First-principles data

Crystal & Symmetry & System & Method & Remark & Result & experimental value \\
\hline
ZnBe$_{2}$Te$_{3}$ & Imm2 & (100) face & r²SCAN+rVV10 & - & specific surface energy 0.53 J/m^2 & - \\
chalcopyrite BeGeAs$_{2}$ & - & - & r2SCAN meta-GGA & - & density ρ 4.86 g/cm3; ΔE vs. competing phases -66 meV atom⁻¹; energy of cohesion 3.60 eV per atom & - \\
Ti$_{7}$Sn$_{3}$H$_{2}$ & Cmmm & double counting: fixed, bands: r2scan, kelvin: 600 & r²SCAN+DMFT at 600 K with a fixed double counting & - & spectral weight on magnetic ions normalised to the total at the poorer edge of the DMFT energy gap, assigned 0 if there is no gap or a broad band sets it 0.00 % & - \\
BiSc$_{6}$Se$_{4}$ & Cmcm & - & r2SCAN meta-GGA & - & density ρ 5.52 g/cm3; ΔE vs. competing phases 45 meV atom⁻¹; energy of cohesion 4.79 eV per atom; electronic density of states at the Fermi level N(E$_{F}$) 0.72 per eV per atom & - \\
GeSeS & I212121 & - & r2SCAN meta-GGA & - & enthalpy of formation -0.35 eV per atom & - \\
La$_{3}$Nb$_{8}$O$_{24}$ & C2/m & - & r2SCAN meta-GGA & - & magnetization M 0.00 μB/atom & - \\
BaAgAs & P6$_{3}$/mmc & - & r2SCAN meta-GGA & - & computed VBM–CBM gap 0.34 eV & - \\
MgGaAlTe$_{4}$ & I$\bar{4}$ & - & HSE06 hybrid DFT & - & computed min. direct gap 2.55 eV & - \\
Ta$_{2}$GaN & P6$_{3}$/mmc & - & r2SCAN meta-GGA & - & magnetization M 0.00 μB/atom & - \\
spinel ZnIn$_{2}$O$_{4}$ & - & (311) face & r2SCAN meta-GGA & may be polar & specific surface energy 1.34 J/m^2 & - \\
K$_{2}$WSe$_{4}$ & Pnma & - & r²SCAN+rVV10 & - & modulus of elasticity in shear 9 GPa; modulus of elasticity 23 GPa & - \\
MgIn$_{2}$GeN$_{4}$ & I$\bar{4}$2m & - & the RPA on formation and cohesion (on r²SCAN's orbitals) & from fcc In & RPA energy of formation ΔE$_{f}$ -0.33 eV per atom & - \\
Ag$_{2}$BeSnTe$_{4}$ & I$\bar{4}$ & - & r2SCAN meta-GGA & - & enthalpy of formation -0.24 eV per atom & - \\
gamma-FeO(OH) & Cmc2$_{1}$ & - & the RPA on the spins' coupling (on r²SCAN+U's orbitals) & - & energy of antiparallel relative to parallel spins in the random phase approximation -94 meV per magnetic atom & - \\
Ca$_{2}$PF & Pmmn & (011) face & r2SCAN meta-GGA & - & specific surface energy 0.80 J/m^2 & - \\
SbAsS$_{3}$ & Pnma & - & HSE06 hybrid DFT & - & computed min. direct gap 2.02 eV & - \\
stannite copper zinc germanium sulfide & No. 121 & - & HSE06 hybrid DFT & - & computed VBM–CBM gap 1.64 eV & band gap 2.25 eV (stannite, 300 K, direct) \\
Pr2Fe3CoGe4 & P-4m2 & - & r2SCAN meta-GGA & - & smallest principal plasma frequency 1.84 eV; highest Drude plasma frequency along any direction 2.16 eV; a-axis plasma frequency 1.84 eV; Drude plasma frequency for E ∥ b 1.84 eV; plasma frequency for light polarized along c 2.16 eV; r.m.s. velocity on the Fermi surface 2.52 10⁵ m/s & - \\
orthorhombic MgGeN$_{2}$ & Pna2$_{1}$ & - & AFQMC on cohesion (with the RPA's size correction) & - & atomisation energy per atom calculated with AFQMC 4.58 eV per atom; correlation fraction of the cohesive energy (E$_{coh}$^corr/E$_{coh}$) 45 % & - \\
Sr$_{3}$(BO$_{3}$)P & P6$_{3}$/mmc & (11$\bar{2}$4) face & r2SCAN meta-GGA & - & specific surface energy 0.90 J/m^2 & - \\
Sc4TeS2 & Cmcm & - & r2SCAN meta-GGA & - & V/N 20.4 Å³/atom & - \\
monoclinic CoSeO₃·H₂O & P2₁/c, No. 14 & - & derived from the RPA on the spins' coupling (on r²SCAN+U's orbitals) & - & ΔE$_{RPA}$ = E(FM) − E(lowest antiparallel order) 7 meV per magnetic atom & - \\
Hf$_{2}$Zn$_{3}$ & Cmcm & (150) face & r2SCAN meta-GGA & - & electron work function 3.78 eV & - \\
AlTiTaO$_{6}$ & P4$_{2}$nm & - & the RPA on the volume (on r²SCAN's orbitals) & - & V$_{RPA}$ 10.33 Å³/atom & - \\